amorphous ternary oxide containing gallium and zinc in a mole ratio of 2 to 1, Ga atom (bonded to 4 O; 2.34 Å from the defect) at interstitial H (charge +1; as a hydroxyl; nearest metals Ga at 2.3 Å, Zn at 2.6 Å, Zn at 2.6 Å, Ga at 3.1 Å and Zn at 3.1 Å)
functional: r2SCAN
remark: such values missed their lab check; a learned potential made the glass
⁷¹Ga QCC (C_Q): -16.1 MHz
η (EFG): 0.07

amorphous In-Ga-Zn oxide (In:Ga:Zn = 1:4:1), Ga atom (bonded to 5 O; 3.16 Å from the defect) at interstitial H (charge -1; as H on metal; nearest metals Ga at 1.6 Å, Zn at 2.4 Å, Ga at 2.8 Å, Zn at 2.9 Å and Ga at 3.0 Å)
functional: r2SCAN
remark: such values missed their lab check; a learned potential made the glass; usually not the lowest form at this charge
⁷¹Ga QCC (C_Q): -18.8 MHz
η (EFG): 0.37

amorphous ternary oxide containing gallium and zinc in a mole ratio of 5 to 1, Ga atom (bonded to 4 O; 2.57 Å from the defect) at interstitial H (charge -1; as a hydroxyl; nearest metals Ga at 2.4 Å, Ga at 2.5 Å, Ga at 2.6 Å, Ga at 2.6 Å and Ga at 2.9 Å)
functional: r2SCAN
remark: such values missed their lab check; a learned potential made the glass; metals trap two of the electrons; includes a lasting rearrangement of the glass
⁷¹Ga QCC (C_Q): 13.1 MHz
η (EFG): 0.39

amorphous ternary oxide containing indium and gallium in a mole ratio of 1 to 5, Ga atom (bonded to 5 O; 3.95 Å from the defect) at an O vacancy with one H 2.2 Å away (charge -1; as H on metal; the missing O was bonded to 3 Ga; the metals nearest to the vacant site are Ga at 1.5 Å, Ga at 1.6 Å, Ga at 2.2 Å, In at 3.2 Å and Ga at 3.4 Å)
functional: HSE06 on r2SCAN geometries
remark: such values missed their lab check; a learned potential made the glass; metals trap two of the electrons, and in HSE06 such forms are almost never as stable as charge +1
⁷¹Ga QCC (C_Q): -21.1 MHz

amorphous Ga2O3, Ga atom (bonded to 4 O at 1.85 to 1.90 Å), defect-free, quenched sample 5
functional: r2SCAN with semicore states
remark: such values missed their lab check; a learned potential made the glass
⁷¹Ga QCC (C_Q): -15.2 MHz

amorphous ternary oxide containing indium and gallium in a mole ratio of 2 to 1, Ga atom (bonded to 4 O; 3.25 Å from the defect) at an O vacancy holding two H (charge +2; as one H on metal and a hydroxyl; the missing O was bonded to 2 In and 2 Ga; nearest metals Ga at 1.8 Å, Ga at 1.9 Å, In at 2.7 Å, In at 3.2 Å and Ga at 3.5 Å)
functional: HSE06 on r2SCAN geometries
remark: such values missed their lab check; a learned potential made the glass; includes a lasting rearrangement of the glass
⁷¹Ga QCC (C_Q): 19.2 MHz

amorphous 2:3:1 indium-gallium-zinc oxide, Ga atom (bonded to 5 O at 1.89 to 2.19 Å), no defects, quench #5
functional: LAK on r2SCAN geometries
remark: such values missed their lab check; a learned potential made the glass
⁷¹Ga QCC (C_Q): -7.6 MHz

amorphous ternary oxide containing gallium and zinc in a mole ratio of 1 to 1, Ga atom (bonded to 4 O; 2.44 Å from the defect) at interstitial H (charge -1; as a hydroxyl; nearest metals Zn at 2.2 Å, Zn at 2.3 Å, Ga at 2.4 Å, Ga at 2.5 Å and Zn at 2.6 Å)
functional: r2SCAN
remark: such values missed their lab check; a learned potential made the glass; metals trap two of the electrons; includes a lasting rearrangement of the glass
⁷¹Ga QCC (C_Q): 22.1 MHz
η (EFG): 0.67

amorphous In-Ga-Zn oxide (In:Ga:Zn = 1:2:1), Ga atom (bonded to 4 O at 1.82 to 1.88 Å) (the higher in coupling of 2 such), defect-free, quenched sample 7
functional: r2SCAN with semicore states
remark: such values missed their lab check; a learned potential made the glass
⁷¹Ga QCC (C_Q): 19.6 MHz

amorphous 3:2:1 indium-gallium-zinc oxide, Ga atom (bonded to 4 O at 1.80 to 1.90 Å), no defects, quench #7
functional: r2SCAN with semicore states
remark: such values missed their lab check; a learned potential made the glass
⁷¹Ga QCC (C_Q): 20.0 MHz